Computed values

We ran DFT-r2SCAN on a Zn atom (bonded to 4 O; 2.98 Å from the defect) at an O vacancy holding two H (charge 0; as two H on metals; the missing O was bonded to 3 In and 1 Zn; nearest metals In at 2.1 Å, Zn at 2.1 Å, In at 2.2 Å, In at 2.6 Å and Zn at 2.9 Å) in amorphous indium-zinc oxide (1:3 In:Zn) (remark: such values missed their lab check; a learned potential made the glass) and found that its ⁶⁷Zn NQCC (C_Q) is 13.5 MHz and its η (EFG) is 0.57.